Crystal & Case & Method & Remark & Minimum energy thermochemically required for the reaction at 0 K [eV] \\
\hline
gas-phase dissociative ionization e⁻ + Ti(OEt)4 → Ti(OEt)3⁺ + OEt + 2 e⁻ & - & B2GP-PLYP-D3(BJ)//ωB97X-D3(BJ) & not checked against measurements; a structure keeps a stray imaginary mode & 10.43 \\
gas-phase ion-pair formation e⁻ + norbornadiene → C7H7⁺ (SMILES C1=CC2C=C[C]1C2) + H⁻ + e⁻ & parent molecule: bicyclo[2.2.1]hepta-2,5-diene & PBE0-D3(BJ)//ωB97X-D3(BJ) & not checked against measurements & 11.24 \\
dissociative electron capture by gaseous ZrHCl2 to give ZrCl2 + H⁻ & - & B2GP-PLYP-D3(BJ)//ωB97X-D3(BJ) & not checked against measurements & 2.51 \\
dissociative electron capture by gaseous Zn(GeH3)Cl to give Zn(GeH3) + Cl⁻ & - & CCSD(T)//ωB97X-D3(BJ) & not checked against measurements & 1.08 \\
the gas-phase dissociative electron attachment e⁻ + B(iPr)Cl2 → B(iPr)Cl + Cl⁻ & - & CCSD(T)//ωB97X-D3(BJ) & not checked against measurements & 1.67 \\
electron-induced heterolytic cleavage SiOF2 → SiOF⁺ + F⁻ in the gas phase & - & CCSD(T)//ωB97X-D3(BJ) & not checked against measurements & 12.90 \\
gas-phase reaction e + SiClBrI2 → SiClI2 + Br⁺ + 2e & - & PBE0-D3(BJ)//ωB97X-D3(BJ) & not checked against measurements & 15.36 \\
gas-phase dissociative electron attachment e⁻ + AlMe2Et → AlMe2 + C2H5⁻ & - & ωB97M-V//ωB97X-D3(BJ) & not checked against measurements & 3.61 \\
the gas-phase dissociative ionization e⁻ + Al(SiMe3)Cl2 → Al(SiMe3)Cl⁺ (rearranged) + Cl + 2 e⁻ & - & r2SCAN-D4//ωB97X-D3(BJ) & not checked against measurements & 11.22 \\
gas-phase dissociative electron attachment e⁻ + BaMe → Ba + CH3⁻ & - & B2GP-PLYP-D3(BJ)//ωB97X-D3(BJ) & not checked against measurements & 1.78 \\
dissociative electron capture by gaseous TaCl4(OCH2CF3) to give TaCl3(OCH2CF3) + Cl⁻ & - & B2GP-PLYP-D3(BJ)//ωB97X-D3(BJ) & not checked against measurements & 0.47 \\
gas-phase dissociative electron attachment e⁻ + GeMeBr2 → GeBr2⁻ + CH3 & - & CCSD(T)//ωB97X-D3(BJ) & not checked against measurements & -0.34 \\
gas-phase dissociative ionization e⁻ + ZnEt(nPr) → Zn(nPr)⁺ + C2H5 + 2 e⁻ & - & CCSD(T)//ωB97X-D3(BJ) & not checked against measurements & 9.75 \\
dissociative electron capture by gaseous HCOCl to give HCO + Cl⁻ & - & CCSD(T)//ωB97X-D3(BJ) & not checked against measurements & -0.04 \\
electron-induced ionization and fragmentation of an isolated Ru(OAc) molecule into atomic ruthenium and a rearranged OAc⁺ ion (2 outgoing electrons) & - & CCSD(T)//ωB97X-D3(BJ) & not checked against measurements; an atom's spin-orbit lowering may be too small & 11.34 \\
the gas-phase dissociative electron attachment e⁻ + MoO2H2 → Mo(O)H2⁻ + O & - & B2GP-PLYP-D3(BJ)//ωB97X-D3(BJ) & not checked against measurements; a ground state's spin is unsure & 5.50 \\